formula & space group & method & result & measured \\
\hline
CrFeRh & P$\bar{6}$m2 & r2SCAN + SOC & magnetocrystalline anisotropy constant -0.81 MJ/m³; anisotropy energy E$_{ani}$ -0.099 meV per magnetic atom & - \\
VZn$_3$ & R$\bar{3}$m & r2SCAN + SOC & magnetocrystalline anisotropy constant 0.0017 MJ/m³; anisotropy energy E$_{ani}$ 0.0006 meV per magnetic atom & - \\
Ni$_{16}$Y$_2$Zn & R3m & r2SCAN + SOC & magnetocrystalline anisotropy constant 0.99 MJ/m³; anisotropy energy E$_{ani}$ 0.091 meV per magnetic atom; magnetic anisotropy field H$_K$ 6.9 T; hardness parameter κ 3.08; upper bound on (BH)_max 26 kJ/m³ & - \\
CrZn$_7$ & Fm$\bar{3}$m & r2SCAN + SOC & magnetocrystalline anisotropy constant -0.0074 MJ/m³; anisotropy energy E$_{ani}$ -0.0052 meV per magnetic atom & - \\
NiV$_{12}$ & R$\bar{3}$m & r2SCAN + SOC & magnetocrystalline anisotropy constant -0.24 MJ/m³; anisotropy energy E$_{ani}$ -0.044 meV per magnetic atom & - \\
F$_4$H$_2$Mn & Fddd & r2SCAN + SOC & magnetocrystalline anisotropy constant 0.062 MJ/m³; anisotropy energy E$_{ani}$ 0.025 meV per magnetic atom & - \\
Fe$_5$Pt$_4$ & I4/mmm & r2SCAN + SOC & magnetocrystalline anisotropy constant -0.80 MJ/m³; anisotropy energy E$_{ani}$ -0.12 meV per magnetic atom & - \\
CoNi & Pmmn & r2SCAN + SOC & magnetocrystalline anisotropy constant 0.37 MJ/m³; anisotropy energy E$_{ani}$ 0.024 meV per magnetic atom; magnetic anisotropy field H$_K$ 0.65 T; hardness parameter κ 0.48; upper bound on (BH)_max 397 kJ/m³ & Co0.5Ni0.5 (alloy, Fm-3m): magnetic anisotropy constant -0.0108 MJ/m³ (293 K, K1; composition in %) \\
Cs$_2$F$_6$LiV & C2/m & r2SCAN + SOC & magnetocrystalline anisotropy constant 0.028 MJ/m³; anisotropy energy E$_{ani}$ 0.030 meV per magnetic atom & - \\
GdRb$_2$Se$_4$Y & P$\bar{3}$m1 & r2SCAN + SOC & magnetocrystalline anisotropy constant 0.061 MJ/m³; anisotropy energy E$_{ani}$ 0.093 meV per magnetic atom & - \\
Ti2VPd & P4/mmm & r2SCAN + SOC & magnetocrystalline anisotropy constant 0.096 MJ/m³; anisotropy energy E$_{ani}$ 0.037 meV per magnetic atom & - \\
Fe$_3$Hf$_2$Si & P6$_3$/mmc & r2SCAN + SOC & magnetocrystalline anisotropy constant -2.62 MJ/m³; anisotropy energy E$_{ani}$ -0.46 meV per magnetic atom & - \\
Mn6AlSi & P4/mmm & r2SCAN + SOC & magnetocrystalline anisotropy constant 0.16 MJ/m³; anisotropy energy E$_{ani}$ 0.017 meV per magnetic atom & - \\
CoNiZn$_4$ & Cmmm & r2SCAN + SOC & magnetocrystalline anisotropy constant 0.20 MJ/m³; anisotropy energy E$_{ani}$ 0.11 meV per magnetic atom & - \\
Mn$_3$Ta$_2$Zr & P4/mmm & r2SCAN + SOC & magnetocrystalline anisotropy constant -0.12 MJ/m³; anisotropy energy E$_{ani}$ -0.022 meV per magnetic atom & - \\
FePd$_2$Ti & P4/mmm & r2SCAN + SOC & magnetocrystalline anisotropy constant 0.075 MJ/m³; anisotropy energy E$_{ani}$ 0.027 meV per magnetic atom & - \\